Computed values

We ran r²SCAN+rVV10 on antiperovskite Nd3SnN and found that its C11 is 177 GPa, its C12 is 42.9 GPa and its C44 is 49.2 GPa. When the terbium silver silicide TbAg2Si2 in I4/mmm is calculated with DFT (r2SCAN), the formation energy is -0.43 eV per atom. We ran r²SCAN with spin–orbit coupling on the cesium lithium magnesium chloride Cs3LiMg2Cl8 in P-3m1 and found that its valence-band spin-splitting energy is 0.00 meV, its spin-splitting parameter α of the valence band is 0.00 eV Å, its CB spin splitting is 0.00 meV and its conduction band spin splitting parameter α_c is 0.00 eV Å. When C18H12ClN2O2Rh in P-1 is calculated with r²SCAN with spin–orbit coupling, the valence-band spin-splitting energy is 0.00 meV, the spin-splitting parameter α of the valence band is 0.00 eV Å, the CB spin splitting is 0.00 meV and the conduction band spin splitting parameter α_c is 0.00 eV Å. We ran r²SCAN+rVV10 on Al1 K1 P2 S6 in Fdd2 and found that its energy separation ΔE to the next valence band is 0.01 eV. When the barium lanthanum selenide BaLaSe2 in P63/mmc is calculated with r²SCAN+rVV10, the electric field gradient (EFG) V_zz at barium nuclei is -5.88 ×10²¹ V/m², the electric field gradient asymmetry η at the barium nucleus is 0.00, the magnitude of the Ba quadrupole coupling constant is 33.5 MHz, the highest NQR transition frequency for Ba is 16.8 MHz, the electric field gradient (EFG) V_zz at lanthanum nuclei is 1.30 ×10²¹ V/m² and the electric field gradient asymmetry η at the lanthanum nucleus is 0.00. We ran DFT (r2SCAN) on intermetallic Pt7Ag4 in C2/m and found that its ε_2^inter(3 eV) is 9.7 and its ε_2^inter(5 eV) is 4.8. When Cs2 N12 Zn1 in Pca21 is calculated with DFT (r2SCAN), the E_hull is 166 meV atom⁻¹, the cohesive energy of the solid is 3.97 eV per atom and the crystal density is 3.01 g/cm3. We ran r²SCAN+rVV10 on the rubidium mercury selenide Rb2Hg3Se4 in Ibam and found that its mean atomic volume is 30.3 Å^3/atom. When the rhodium selenide Rh3Se4 in C2/m is calculated with DFT (r2SCAN), the mean Bader charge on rhodium atoms is 0.30 e and the mean Bader charge on selenium atoms is -0.23 e. When BaHAsO4·H2O in Pbca is calculated with DFT (r2SCAN), the energy separation ΔE to the next valence band is 0.00 eV. We ran hybrid DFT (HSE06) on Au2 Ba1 Ge1 S2 Te2 in C2 and found that its calculated direct gap E_g^dir is 1.29 eV and its bandgap calculated with spin–orbit coupling (SOC) is 1.26 eV. We ran DFT (r2SCAN) on the iridium boride Ir5B4 in P63/mmc and found that its unscreened plasma energy of the conduction electrons is 4.72 eV, its lowest unscreened intraband plasma energy over electric-field directions is 4.62 eV, its solar absorptance at zero transmittance is 43 %, its fraction of daylight transmitted by a 10-nm-thick film is 30 %, its bandwidth of hyperbolic dispersion is 0.00 eV and its avg. Im ε_inter for λ from 800 to 2500 nm is 41. When the molybdenum palladium nitride Mo3PdN in Cmmm is calculated with DFT (r2SCAN), the mean atomic volume is 13.4 Å^3/atom. When Gd4 Se4 Te3 in C2/m is calculated with r²SCAN+rVV10, the average electron effective mass is 0.78 m_e. When the platinum tin selenide PtSn5Se4 in I4/mmm is calculated with r²SCAN+rVV10, the DOS at E_F with SOC is 0.25 per eV per atom. We ran DFT (r2SCAN) on intermetallic LaNiPdGa2 in P4/nmm (remark: elastically unstable) and found that its C11 is 140 GPa, its C12 is 62.3 GPa, its C13 is 105 GPa, its C33 is 126 GPa, its C44 is 43.4 GPa and its C66 is -7.5 GPa. When the magnesium hafnium zirconium nitride MgHfZr2N4 in P2/m is calculated with DFT (r2SCAN), the electric field gradient (EFG) V_zz at magnesium nuclei is -0.11 ×10²¹ V/m², the electric field gradient asymmetry η at the magnesium nucleus is 0.43, the magnitude of the Mg quadrupole coupling constant is 0.529 MHz, the highest NQR transition frequency for Mg is 0.153 MHz, the electric field gradient (EFG) V_zz at hafnium nuclei is 2.16 ×10²¹ V/m² and the electric field gradient asymmetry η at the hafnium nucleus is 0.54. We ran DFT (r2SCAN) on Ca4PtAg2 in R-3m and found that its bandwidth of hyperbolic dispersion is 0.00 eV and its avg. Im ε_inter for λ from 800 to 2500 nm is 45. When Cs4LaCe3Se8 in R-3m is calculated with r²SCAN+rVV10, the magnetization is 0.021 T. When La2Sn in Pnma is calculated with DFT (r2SCAN), the ε_2^inter(0.5 eV) is 61, the ε_2^inter(0.75 eV) is 42, the ε_2^inter(1 eV) is 30, the ε_2^inter(1.25 eV) is 24, the ε_2^inter(1.5 eV) is 27 and the ε_2^inter(2 eV) is 20. We ran DFT (r2SCAN) on Rb2Zn3PtF12 in R-3m and found that its mean Bader charge on rubidium atoms is 0.94 e, its mean Bader charge on zinc atoms is 1.53 e, its mean Bader charge on platinum atoms is 2.01 e and its mean Bader charge on fluorine atoms is -0.71 e. When CrFePt2 in I-4m2 is calculated with r²SCAN with spin–orbit coupling, the magnetocrystalline anisotropy K is -10.3 MJ/m³ and the magnetic anisotropy ΔE is -1.8 meV per magnetic atom. When intermetallic Sr2Au4Zn3Al in P-4m2 is calculated with DFT (r2SCAN), the bandwidth of hyperbolic dispersion is 0.00 eV and the avg. Im ε_inter for λ from 800 to 2500 nm is 47.